Simulation summary

Crystal & Symmetry & System & Theory & Remark & Result \\
\hline
Mo6VNb & Amm2, No. 38 & - & DFT-r2SCAN & - & states at the Fermi level per eV per atom of its element (Nb 4d) 0.29; states at the Fermi level per eV per atom of its element (V 3d) 0.53; states at the Fermi level per eV per atom of its element (Mo 4d) 0.39 \\
BiAu6AgBa2 & C2/m, No. 12 & - & DFT-r2SCAN & - & resistivity times mean free path along worst axis 64.7 ×10⁻¹⁶ Ω m² \\
ZnIr4Hf2Sc & R-3m, No. 166 & - & DFT-r2SCAN & - & absorption of a small sphere in water (400 to 700 nm) 15 μm²/μm³; absorption of a small sphere in water (700 to 1350 nm) 5.8 μm²/μm³ \\
PtFe2Ba3O9 & P6_3mc, No. 186 & - & r²SCAN+U shifted to the HSE06 gap & - & refractive index at long wavelengths 3.08; electronic permittivity 9.48; refractive index at 589 nm 2.45; birefringence at long wavelengths 0.213; birefringence at 589 nm 0.039; onset of direct absorption at 1 per μm 0.95 eV \\
RhAuS2 & R-3m, No. 166 & - & DFT-r2SCAN & - & distance to the next valence band 0.00 eV \\
Ti6Si2P & P-62m, No. 189 & - & DFT-r2SCAN & - & permittivity at 633 nm (ε1) -6.0; permittivity at 633 nm (ε2) 18 \\
Sn4PdRh & P4/mmm, No. 123 & Sn-119 Mossbauer data & DFT-r2SCAN & - & isomer shift against CaSnO3 or SnO2 (Sn) 1.97 mm/s; quadrupole splitting (Sn) 0.48 mm/s; field gradient Vzz (Sn) -5.10 ×10²¹ V/m²; field gradient's asymmetry (Sn) 0.95 \\
M-type TaGdO4 & C2/c, No. 15 & - & DFT-r2SCAN & - & electrons per atom (filled shells, Gd 5d) 1.1; band centre from the valence band top (filled shells, Gd 5d) -2.83 eV; electrons per atom (filled shells, Gd 4f) 7.1; band centre from the valence band top (filled shells, Gd 4f) -2.00 eV; electrons per atom (filled shells, Ta 5d) 2.4; band centre from the valence band top (filled shells, Ta 5d) -3.41 eV \\
GaZnCo2 & P4/mmm, No. 123 & - & DFT-r2SCAN & - & log moment slope with log volume 2.68; hydrostatic bulk modulus 144 GPa \\
GaZn4Rh5 & P4/mmm, No. 123 & - & DFT-r2SCAN & metallic, and in good metals electrons carry most of the heat & electronic thermal conductivity by Wiedemann Franz at 300 K 150 W/(m K); bulk over shear modulus 2.24; longitudinal sound speed 5.51 km/s; transverse sound speed 2.91 km/s; mean sound speed 3.26 km/s; Debye temperature 409 K; minimum lattice thermal conductivity 1.1 W/(m K) \\
FeMg2SbO6 & P2_1/m, No. 11 & - & r²SCAN+U & - & mean Bader basin volume (Mg) 5.0 Å³; mean Bader basin volume (Fe) 7.5 Å³; mean Bader basin volume (Sb) 8.7 Å³; mean Bader basin volume (O) 12.9 Å³ \\
Pd2MgSr8 & C2/m, No. 12 & - & DFT-r2SCAN & - & volume 40.2 Å³ per atom \\
BeZn2O3 & Imm2, No. 44 & - & DFT-r2SCAN & - & mean Bader charge (Zn) 1.27 e; mean Bader charge (Be) 1.76 e; mean Bader charge (O) -1.43 e \\
Th2H2SeS2 & R-3m, No. 166 & - & r²SCAN+rVV10 & - & electron mass (in the ab plane) 0.73 m_e; electron mass (along c) 1.8 m_e \\
NiPt8 & I4/mmm & - & DFT-r2SCAN & - & density 19.8 g/cm³ \\
CaMgPdGa2 & Imm2 & - & DFT-r2SCAN & - & interband ε2 (0.5 eV) 54; interband ε2 (0.75 eV) 25; interband ε2 (1 eV) 20; interband ε2 (1.25 eV) 22; interband ε2 (1.5 eV) 24; interband ε2 (2 eV) 14 \\